DFT results

crystal; case; functional; cubic forces at classical thermal displacements percent of harmonic; four phonon percent of heat carrying phonons scattering; tunnelling percent of conductivity
cinnabar (mercury sulfide); at a temperature of 300 K; r²SCAN+rVV10; 20; 21; 7